Computed values

a-InGaZnO4 (cooling rate 270 K/ps), Ga atom (bonded to 4 O; 3.93 Å from the defect) at an O vacancy holding two H (charge 0; as two H on metals; the missing O was bonded to 1 In, 1 Ga and 2 Zn; nearest metals Ga at 1.8 Å, Zn at 2.0 Å, In at 2.2 Å, Zn at 2.3 Å and In at 3.6 Å)
functional: LAK on r2SCAN geometries
remark: such values missed their lab check; a learned potential made the glass
⁷¹Ga quadrupole coupling constant (C_Q): -16.7 MHz